DFT results

We ran r2SCAN+rVV10 on an unsupported (001) nanosheet comprising 6 cationic layers of antipolar Pbca-ZrO₂ (indexed on a 10.1 × 5.3 × 5.1 Å cell, bare, doped with 2 Al for Zr and 1 O vacancy per 53 Å² cell, dopants in the outermost cation layer) (remark: this method missed its lab check; the doped film is only metastable with the dopants in the middle; includes a rearrangement of a face with the dopants in the middle) and found that its E_seg (referenced to the film center, negative if favorable) is -1.133 eV per Al.